r²SCAN predicts that the (010) face of C49 zirconium disilicide (Si termination above Zr) has a Si surface-atom displacement along the outward normal, referenced to the slab center of -0.28 Å.
r²SCAN predicts that the (013) face of Al2Ba3Ge2 (No. 71) (Ba termination above Al) has a Ba surface-atom displacement along the outward normal, referenced to the slab center of -0.15 Å.
r²SCAN predicts that the (001) face of T-yttrium tantalate (2 O termination above YTa) has an O surface-atom displacement along the outward normal, referenced to the slab center of -0.08 Å.
r²SCAN gives the (101) face of InPd6V (No. 123) (half a layer of PdIn termination above Pd) an In surface-atom displacement along the outward normal, referenced to the slab center of -0.11 Å and a Pd surface-atom displacement along the outward normal, referenced to the slab center of -0.17 Å.
r²SCAN gives the (100) face of orthorhombic triiron boride (Fe termination above B) a Fe surface-atom displacement along the outward normal, referenced to the slab center of -0.21 Å.
r²SCAN gives the (0001) face of AuSiY (No. 194) (half a layer of Y termination above AuSi) an Y surface-atom displacement along the outward normal, referenced to the slab center of -0.42 Å.
r²SCAN gives the (100) surface of ZrNF (P21/c) (ending in F over Zr) a F surface-atom displacement along the outward normal, referenced to the slab center of -0.10 Å.
r²SCAN predicts that the (001) face of F4K2OTe (No. 63) (2 F termination above K2TeO) has a F surface-atom displacement along the outward normal, referenced to the slab center of -0.49 Å.
r²SCAN predicts that the (0001) surface of CaAg4Sb2 (R-3m) (ending in Ag over Ag and Sb) has an Ag surface-atom displacement along the outward normal, referenced to the slab center of -0.43 Å.
r²SCAN predicts that the (110) face of fcc nickel (half a layer of Ni termination above Ni) has a Ni surface-atom displacement along the outward normal, referenced to the slab center of -0.15 Å.
r²SCAN predicts that the (110) face of L12 trititanium aluminide (No. 221) (half a layer of TiAl termination above 2 Ti) has a Ti surface-atom displacement along the outward normal, referenced to the slab center of -0.14 Å and an Al surface-atom displacement along the outward normal, referenced to the slab center of -0.03 Å.
r²SCAN gives the (101) face of MgO4RhSc (No. 74) (half a layer of Sc termination above Mg) a Sc surface-atom displacement along the outward normal, referenced to the slab center of -0.31 Å.
r²SCAN predicts that the (110) surface of FeCo2B (Pnma) (ending in CoB over FeCo) has a B surface-atom displacement along the outward normal, referenced to the slab center of -0.07 Å and a Co surface-atom displacement along the outward normal, referenced to the slab center of -0.15 Å.
r²SCAN predicts that the (100) face of B2Li2Na2O5 (No. 63) (B2Li2Na2O5 termination above B2Li2Na2O5) has a Na surface-atom displacement along the outward normal, referenced to the slab center of -0.23 Å, a Li surface-atom displacement along the outward normal, referenced to the slab center of -0.01 Å and a B surface-atom displacement along the outward normal, referenced to the slab center of 0.13 Å.
r²SCAN+U predicts that the (100) face of chromous chloride (No. 58) (Cl termination above Cr) has a Cl surface-atom displacement along the outward normal, referenced to the slab center of -0.02 Å.
r²SCAN gives the (100) face of BaGeO5Zr (No. 15) (O termination above O and BaZrGeO) an O surface-atom displacement along the outward normal, referenced to the slab center of -0.20 Å.
r²SCAN predicts that the (211) face of B4MoY (No. 55) (B4MoY termination above B4MoY) has an Y surface-atom displacement along the outward normal, referenced to the slab center of 0.01 Å.
r²SCAN gives the (10-1) surface of Ca4Ir8As7 (P21/m) (ending in half a plane of As over Ir, Ir, Ca, Ir, As, 2 As and CaIr) an As surface-atom displacement along the outward normal, referenced to the slab center of 0.07 Å.
r²SCAN predicts that the (11-20) face of B6BrCs3H12Se4 (No. 186) (Cs termination above 2 H and B2H2Se) has a Cs surface-atom displacement along the outward normal, referenced to the slab center of -0.59 Å.
r²SCAN predicts that the (101) surface of Mg4In2N (I41/amd) (ending in In over Mg, In and Mg) has an In surface-atom displacement along the outward normal, referenced to the slab center of -0.13 Å.
r²SCAN+rVV10 predicts that the (001) face of AgHg2InSe4 (No. 121) (half a layer of Hg termination above 2 Se) has a Hg surface-atom displacement along the outward normal, referenced to the slab center of -1.35 Å.
r²SCAN+U+rVV10 gives the (021) face of MnC6O6N2H6S2F6 (No. 2) (ON termination above F) an O surface-atom displacement along the outward normal, referenced to the slab center of -0.11 Å and a N surface-atom displacement along the outward normal, referenced to the slab center of 0.00 Å.
r²SCAN+U gives the (001) surface of SrV3O8 (C2/m) (ending in half a plane of Sr over O) a Sr surface-atom displacement along the outward normal, referenced to the slab center of -0.39 Å.
r²SCAN+U gives the (11-20) face of hexagonal perovskite Ba3Cr2O9W (2 O termination above O) an O surface-atom displacement along the outward normal, referenced to the slab center of -0.20 Å.
r²SCAN gives the (101) surface of Ba2ReO5 (Pnma) (ending in 2 O over Ba) an O surface-atom displacement along the outward normal, referenced to the slab center of -0.10 Å.
r²SCAN predicts that the (311) face of LuRh2 Laves phase (half a layer of Rh termination above Lu) has a Rh surface-atom displacement along the outward normal, referenced to the slab center of -0.25 Å.
r²SCAN predicts that the (110) face of BPt6 (No. 15) (Pt termination above B, Pt and Pt) has a Pt surface-atom displacement along the outward normal, referenced to the slab center of -0.27 Å.
r²SCAN gives the (11-20) face of AgGeLa3S7 (No. 173) (half a layer of Ag2Ge2S2 termination above S) an Ag surface-atom displacement along the outward normal, referenced to the slab center of -0.13 Å, a S surface-atom displacement along the outward normal, referenced to the slab center of -0.42 Å and a Ge surface-atom displacement along the outward normal, referenced to the slab center of -1.02 Å.
r²SCAN predicts that the (10-10) face of β-divanadium nitride (half a layer of V2N termination above V2N) has a V surface-atom displacement along the outward normal, referenced to the slab center of -0.26 Å and a N surface-atom displacement along the outward normal, referenced to the slab center of -0.02 Å.
r²SCAN predicts that the (001) surface of Sc3Zr2Co2 (C2/m) (ending in Sc over Co) has a Sc surface-atom displacement along the outward normal, referenced to the slab center of -0.21 Å.
r²SCAN+rVV10 gives the (110) face of olivine-type Ca2GeS4 (S termination above S) a S surface-atom displacement along the outward normal, referenced to the slab center of -0.45 Å.
r²SCAN gives the (01-18) face of ordered Zr0.75Ti0.25N (No. 166) (Zr3TiN4 termination above Zr3TiN4) a Zr surface-atom displacement along the outward normal, referenced to the slab center of -0.08 Å and a Ti surface-atom displacement along the outward normal, referenced to the slab center of -0.25 Å.